We ran r2SCAN+rVV10 on a freestanding anatase-phase (I41/amd) TiO₂ nanosheet with (001) faces and 6 cation layers (2×2 cell, with 1 × (O replaced by 2 F) on each face per 57 Å² cell) (remark: not checked against measurements) and found that its mean bond length in cation plane 1 from each surface, averaged over both sides is 1.877 Å, its mean bond length in cation plane 2 from each surface, averaged over both sides is 1.942 Å and its mean bond length in cation plane 3 from each surface, averaged over both sides is 1.945 Å.

We ran r2SCAN on an O atom (bonded to 2 In and 1 Ga; 2.95 Å from the defect) at an O vacancy (charge +2; the missing O was bonded to 1 In, 2 Ga and 1 Zn; nearest metals In at 2.2 Å, Zn at 2.4 Å, Ga at 2.5 Å, Ga at 2.8 Å and In at 3.1 Å) in amorphous InGaZnO4 (cooled at 3 K/ps) (remark: not checked against measurements; a learned potential made the glass; without the cell's charged background, about 0.2 eV higher per unit of positive charge; with the core hole its sign may differ) and found that its O 1s binding energy shift in the initial-state approximation, relative to the O mean in the pristine film is -0.55 eV and its O 1s binding energy shift without final-state effects, relative to the same atom in the absence of the defect is 0.10 eV.

We ran a collision-limit estimate on CCSD(T)//PBE0-D3(BJ) on the gas-phase reaction GeH(NMe2)3 → Ge(NMe2)3 + H (remark: not checked against measurements) and found that its log10 of an upper bound on the high-pressure rate constant in s⁻¹ at 200 °C is -20.9, its log10 of an upper bound on the high-pressure rate constant in s⁻¹ at 300 °C is -14.3 and its log10 of an upper bound on the high-pressure rate constant in s⁻¹ at 400 °C is -9.7.

When vacancy-compensated Sr-doped Pca2₁ ZrO₂, Sr on 3.12% of cation sites and vacancies on 1.56% of O sites ((111) film, -1% biaxial strain, Zr₃₁SrO₆₃ SQS cell, homogeneous polarization switching with polar and spacer layers interchanged) is calculated with HSE06 on r2SCAN+rVV10 geometries, the computed band gap (at the transition state) is 5.2 eV.

We ran transition-state theory on optB88-vdW//r2SCAN+rVV10 on the reaction Si-H* + HfCp(OMe)3 → Si-OMe* + HfH(C5H5)(OMe)2 (HfCp(OMe)3 = (cyclopentadienyl)trimethoxohafnium) on Si(100)-(2×1), with one H on each dimer atom (1.18 nm² cell, gas at 10 Pa) (remark: not checked against measurements) and found that its Arrhenius activation energy for desorption of the gaseous product at 250 °C is 0.77 eV and its log10(k_des/s⁻¹) of the gaseous product at 250 °C is 11.8.

We ran RPBE ΔSCF on r2SCAN+rVV10 geometries on an O atom (bonded to O, and to Ru of the surface) of intact adsorbed O2 on Ru(0001)-p(2×2)-O (θ = 1/4, hcp sites) (surface coverage 0.99 nm⁻²) (remark: at best metastable, as a reacted form is lower) and found that its O 1s binding energy (referenced to the Fermi level, calibrated to one measured line) is 530.44 eV.

When the removal of one surface atom as H2O(g) on initially bare α-MoO3(010), after adsorbing 5.4 HF per nm² (1.29 nm² cell) is calculated with r2SCAN+rVV10 (remark: not checked against measurements; a rebuilt layer, which a real surface needn't reach; an upper bound; the slab may be too thin), the lowest removal energy found among the sites, with any ligands supplied by the surface is 0.97 eV.

We ran RPBE//rev-vdW-DF2 on adsorbed cyclo-CH₂CH₂CH₂CH₂CH₂ on the (111) surface of nickel (remark: the same calculation in rev-vdW-DF2 missed its lab check) and found that its adsorption energy E_ads (negative = bound) is 0.32 eV and its formation energy (reference species: CH₄(g), H₂(g)) is 4.43 eV.